Calculated properties

At the r2SCAN+rVV10 level, Rb2YPaSe4 (space group P2/m) shows a 4p-projected electron count per Rb site in the occupied bands of 6.0, a centre of gravity of the occupied Rb 4p states with respect to the Fermi energy of -12.74 eV, a 4d-projected electron count per Y site in the occupied bands of 1.8, a 6d-projected electron count per Pa site in the occupied bands of 2.4, a 5f-projected electron count per Pa site in the occupied bands of 1.9 and a centre of gravity of the occupied Pa 5f states with respect to the Fermi energy of -0.85 eV.